HSE06 hybrid DFT run on PbHfCl6 [P-31c] finished: theoretical minimum vertical gap between the valence and conduction bands = 4.98 eV, theoretical E_gap with SO coupling = 4.54 eV, theoretical spin-orbit-corrected direct band-gap energy = 4.56 eV
HSE06 hybrid DFT run on K₂PbSnTe₄ [I4̄2m] finished: theoretical minimum vertical gap between the valence and conduction bands = 1.75 eV, theoretical E_gap with SO coupling = 0.68 eV, theoretical spin-orbit-corrected direct band-gap energy = 1.52 eV